Calculated properties

Hg$_3$BeTe$_2$S$_2$ (Cmm2) by WC (remark: doubtful: it includes the strain energy of another functional's geometry) -> energy of mixing from BeHg3Te4 and BeHg3S4 in the P-43m structure 28.51 meV/atom